First-principles data

Crystal	Space group	Functional	Result
V3GeN	Cmcm	PBEsol, harmonic	softest optical mode frequency at q = 0 in GGA-PBEsol (negative if unstable) 135 cm^-1; ω_max(Γ) (PBEsol, no NAC) 684 cm^-1; lowest phonon frequency at cell-doubling q-points (PBEsol, negative if imaginary) -56 cm^-1; most negative imaginary-mode wavenumber calculated with the PBEsol functional (0 if none) -56 cm^-1; upper edge of the PBEsol phonon spectrum 685 cm^-1
cubic scandium zirconium nitride ScZr3N	Pm-3m, cubic	PBEsol, harmonic	softest optical mode frequency at q = 0 in GGA-PBEsol (negative if unstable) 150 cm^-1; ω_max(Γ) (PBEsol, no NAC) 496 cm^-1; lowest phonon frequency at cell-doubling q-points (PBEsol, negative if imaginary) -35 cm^-1; most negative imaginary-mode wavenumber calculated with the PBEsol functional (0 if none) -35 cm^-1; upper edge of the PBEsol phonon spectrum 516 cm^-1
YCu	Pm-3m	PBEsol, harmonic	softest optical mode frequency at q = 0 in GGA-PBEsol (negative if unstable) 147 cm^-1; ω_max(Γ) (PBEsol, no NAC) 147 cm^-1; lowest phonon frequency at cell-doubling q-points (PBEsol, negative if imaginary) 34 cm^-1; most negative imaginary-mode wavenumber calculated with the PBEsol functional (0 if none) 0 cm^-1; upper edge of the PBEsol phonon spectrum 171 cm^-1; PBEsol mean phonon frequency ⟨ω⟩ 110 cm^-1
cubic titanium tin carbide Ti3SnC	Pm-3m, cubic	PBEsol, harmonic	softest optical mode frequency at q = 0 in GGA-PBEsol (negative if unstable) 170 cm^-1; ω_max(Γ) (PBEsol, no NAC) 640 cm^-1; lowest phonon frequency at cell-doubling q-points (PBEsol, negative if imaginary) -85 cm^-1; most negative imaginary-mode wavenumber calculated with the PBEsol functional (0 if none) -85 cm^-1; upper edge of the PBEsol phonon spectrum 643 cm^-1
tetragonal SrGdBi intermetallic	I4/mmm, tetragonal	PBEsol, harmonic	softest optical mode frequency at q = 0 in GGA-PBEsol (negative if unstable) 52 cm^-1; ω_max(Γ) (PBEsol, no NAC) 117 cm^-1; lowest phonon frequency at cell-doubling q-points (PBEsol, negative if imaginary) 24 cm^-1; most negative imaginary-mode wavenumber calculated with the PBEsol functional (0 if none) 0 cm^-1; upper edge of the PBEsol phonon spectrum 120 cm^-1; PBEsol mean phonon frequency ⟨ω⟩ 81 cm^-1